Calculated properties

According to optB88-vdW, Ti₆PdSn in Pm3̄ has a density of states within about 0.4 eV of the Fermi level of 1.260 states/eV per atom.